Compound & Symmetry & Method & Remark & E(lowest non-FM order) − E(FM) [meV per magnetic atom] \\
\hline
Ca4 Fe1 O5 & R-3m & r²SCAN+U & the magnetic order is undecided & 0.0 \\
Li2MnO2 & P42/nmc & r2SCAN & - & -175 \\
Co1 Mn1 S2 & P63mc & r2SCAN & - & -209.1 \\
CoCrVO5 & C2/c & r²SCAN+U & - & -19 \\
F5 Mn2 O1 V1 & P1 & r²SCAN+U & - & -6.1 \\
Mn2 S1 Se3 Sn1 & Amm2 & r2SCAN & - & -77 \\
NaV2HSe2 & P4/mmm & r²SCAN+rVV10 & - & -421 \\
NbV3O6 & R3 & r²SCAN+U & - & -120 \\
Mn1 O8 P2 Sr1 & C2/c & r²SCAN+U & the magnetic order is undecided & -1 \\
Cr2 O6 Ti1 & P42/mnm & r2SCAN & - & 53 \\
Co3 Li1 Rh4 & Im-3m & r2SCAN & - & 206 \\
Cs1 F6 K1 V2 & P63/mmc & r²SCAN+U & - & -72.1 \\